Computed values

CdZnTe2 (space group P3m1), (10-12) surface, ending in half a plane of Te over Cd, from the bulk band edges
functional: DFT-HSE06
E_vac − E_VBM: 5.86 eV

Cr5 K1 S8 (space group C2/m), (201̄) face, terminated by a half-occupied layer of K, with CrS beneath, from the bulk band edges
functional: DFT-r2SCAN
EA: 3.35 eV

KLiSe (space group P4/nmm), neutral Li vacancy, Li-rich
functional: DFT-r2SCAN
formation energy of the unrelaxed defect: 3.47 eV

As4 Be1 Si2 Zn1 (space group I4̄), hydrogen interstitial defect (Hᵢ), in the growth that favours it most
functional: r²SCAN with HSE06 band edges
E_form (EF at midgap): 1.99 eV